DFT results

orthorhombic titanium disilicide (TiSi2) (Fddd), suspended (010)-oriented film, 1.24 nm in thickness,, at 300 K with current in the [10-1] direction, ordered fluorine adatoms on the upper surface at 4.9 per nm², 18 atomic planes, both surfaces ending in silicon and cut 0.72 Å above the nearest underlying titanium plane, axes a, b, c in order of increasing length
functional: r2SCAN
remark: not checked against measurements
ballistic electrical conductance per unit transverse length: 5.68 G₀/nm
ballistic conductance normalised to cross-sectional area: 0.356 ×10¹⁵ S/m²
bulk-normalized ballistic conductance per area: 0.611
(σ/τ)/(σ/τ)_bulk at equal constant τ: 0.380
ballistic conductance relative to the clean film along the same crystal direction: 0.772

TaP (I41md), free-standing 1.14 nm thick (001) film, 8 atomic layers, unlike faces with the top one Ta-terminated, with 9 F atoms/nm² adsorbed in an ordered layer on the top face, 300 K, current along the less conductive in-plane <100> axis
functional: r2SCAN
remark: not checked against measurements
width-normalised ballistic conductance for a chemical potential shift of -0.2 eV: 4.62 G₀/nm
width-normalised ballistic conductance for a chemical potential shift of -0.1 eV: 4.02 G₀/nm
width-normalised ballistic conductance for a chemical potential shift of +0.1 eV: 2.24 G₀/nm
width-normalised ballistic conductance for a chemical potential shift of +0.2 eV: 1.73 G₀/nm

hexagonal rhenium (Re) (P6_3/mmc), suspended (10-10)-oriented film, 0.48 nm in thickness,, 4 atomic planes, top and bottom Re-terminated and truncated 0.80 Å above the next plane, [0001] transport at 300 K
functional: RPBE on rescaled r²SCAN geometries
remark: not checked against measurements
width-normalised ballistic conductance for a chemical potential shift of -0.2 eV: 8.17 G₀/nm
width-normalised ballistic conductance for a chemical potential shift of -0.1 eV: 7.38 G₀/nm
width-normalised ballistic conductance for a chemical potential shift of +0.1 eV: 7.23 G₀/nm
width-normalised ballistic conductance for a chemical potential shift of +0.2 eV: 8.01 G₀/nm